| Compound | Symmetry | Functional | Remark | CBM effective mass [mₑ] |
|---|---|---|---|---|
| Na3ClBr2 | P-3m1 | SCAN+rVV10 | - | 0.35 |
| Sr2Se3 | P-1 | DFT-LDA | - | 0.29 |
| triclinic F6 Mn1 Ti1 | P-1 | HSEsol | doubtful | 3.51 |
| tetragonal Hg2 Se7 Zn5 | I-4m2 | SCAN+rVV10 | - | 0.07 |